{"formula": "intermetallic W2Pt3", "sg": "I4/mmm, No. 139", "case": "in the unit cell of Cr2Pt3", "xc": "HSE06", "remark": "doubtful: it relaxed to a cell whose proportions differ from the given one's by over 8%", "computed energy band gap [eV]": 0.0}
{"formula": "Ag2LiRhH6 (silver lithium rhodium hydride)", "sg": "P-3m1, No. 164", "xc": "PBEsol", "c33 [GPa]": 59.43, "c44 [GPa]": 3.82, "highest phonon frequency at q = 0 for the cell used in the calculation [cm⁻¹]": 1794, "ν (Hill average)": 0.404, "longitudinal wave speed c_L in a polycrystal [km/s]": 3.372, "polycrystalline shear wave velocity [km/s]": 1.354}